hexagonal La2O3 in P-3m1, Si on La's site next to a vacancy of La, charge -1, spin 1/2, about C1 symmetry, nucleus: Si with 4 O at 1.63 to 1.68 Å and 1 La at 3.25 Å, part of the defect, 3.85 Å from the atom with the most spin by DD-PBE0 on HSE06 geometries (remark: this charge is never the stable one) => Voronoi atomic spin population ρ 0.000 electrons
zinc-blende GeSi in No. 216, Sr atom occupying a Si lattice site by hybrid DFT (HSE06) (remark: not converged with the cell's size; a charge may not be stable; unreliable, as a larger cell changes the relaxation energy greatly) => relaxation energy E_rel (hole capture, initial charge -1) 0.25 eV